Calculated properties

HSE06+D3(BJ) gives Li2ThBr6 (P-31m) a theoretical smallest valence-to-conduction band gap at the same k-point of 5.461 eV.
rVV10 gives a freestanding sheet of Bi₂Sb₄Se₃Te₆ (No. 8) (2-layer-thick film) a theoretical smallest valence-to-conduction band gap at the same k-point of 0.463 eV.